Calculations on LiNiUSe3 (P21/m) with DFT-r2SCAN yield an enthalpy of formation of -1.17 eV atom⁻¹.

Calculations on La3Ge4 (Cmcm, no. 63) with DFT-r2SCAN yield a volume of 25.9 Å^3/atom.

With DFT-r2SCAN, we obtain for LaAl2B28 (P1, no. 1) a theoretical band-gap energy of 0.10 eV.

Calculations on SrRuSn4 (I4/mcm, no. 140) with DFT-r2SCAN yield an interband contribution to ε_2 at 3 eV of 18 and an interband contribution to ε_2 at 5 eV of 9.8.

Calculations on Cs3Be2PaO6 (P-3m1) with DFT-HSE06 yield a theoretical direct gap E_g^dir of 4.35 eV, a theoretical E_g (with SOC) of 4.35 eV and a theoretical min. direct gap (incl. SOC) of 4.35 eV.

With r²SCAN+U+rVV10, we obtain for Cs2WBr2Cl4 (I4/mmm, no. 139) a largest on-site spin moment (sphere-integrated) of 1.26 μ_B.

With DFT-r2SCAN, we obtain for ErCmS3 (Cmcm, no. 63) a net non-4f magnetic moment of 0.00 μB per formula unit.

Calculations on NiSc7I12 (R-3, no. 148) with r²SCAN+rVV10 yield a conduction-band effective mass of 1.60 mₑ.

Calculations on NaNdSe2 (R-3m, no. 166) with r²SCAN+rVV10 yield a V_zz(Na) of 0.00 ×10²¹ V/m², a V_zz(Se) of -0.093 ×10²¹ V/m² and an asymmetry parameter of the electric field gradient at Se of 0.00.

With DFT-r2SCAN, we obtain for LiCd4Ge5O14(OH) (P-1) a stiffness matrix element C24 of 7.2 GPa, a stiffness matrix element C25 of 0.7 GPa, a stiffness matrix element C26 of 5.3 GPa, a stiffness matrix element C34 of 20.5 GPa, a stiffness matrix element C35 of 7.8 GPa and a stiffness matrix element C36 of 5.1 GPa.

Calculations on Y3Mg3IrPd2 (P-62m, no. 189) with DFT-r2SCAN yield a Fermi-level DOS projected onto Y 4d orbitals (per eV per Y atom) of 0.93, a Fermi-level DOS projected onto Ir 5d orbitals (per eV per Ir atom) of 0.30 and a Fermi-level DOS projected onto Pd 4d orbitals (per eV per Pd atom) of 0.10.

Calculations on BaPb2BrF5 (P4/nmm) with r²SCAN shifted to the HSE06 gap+SOC yield an ordinary refractive index at 589 nm of 1.99 and a refractive index n_c at 589 nm of 1.94.

When GaS (P63/mmc) is measured, the bulk modulus is 37 GPa. When GaS (hexagonal (lamellar), P63/mmc) is measured, the density is 3.86 g/cm³. Calculations on GaS (C2/m, no. 12) with r²SCAN+rVV10 yield a shear modulus of 19.5 GPa, a Young's modulus of 48.4 GPa, a Poisson's ratio (μ) of 0.24, a mass per unit volume of 3.88 g/cm^3, an incompressibility K of 22.9 GPa and an elastic anisotropy index Aᵁ of 4.5.

With DFT-r2SCAN, we obtain for La3Si2O8F (C2/c, no. 15) an average QTAIM atomic volume of La of 18.3 Å^3, an average QTAIM atomic volume of Si of 2.7 Å^3, an average QTAIM atomic volume of O of 14.9 Å^3 and an average QTAIM atomic volume of F of 17.9 Å^3.

With DFT-HSE06, we obtain for Ca2LaSbO6 (P21/c) a theoretical direct gap E_g^dir of 5.77 eV, a theoretical E_g (with SOC) of 5.34 eV and a theoretical min. direct gap (incl. SOC) of 5.77 eV.

With DFT-r2SCAN, we obtain for Li3PaZr2Se6 (C2/m, no. 12) a density of states at the Fermi level with spin-orbit coupling of 0.26 per eV per atom.